VPO5 (#12), shear strain of +1.5% between the [010] and [100] directions / PBEsol (remark: doubtful) / electron band mass 3.84 m₀
CaMg2PBi (#156), (11-20) biaxial strain, ε = +1.2% / LAK / electron band mass 0.39 m₀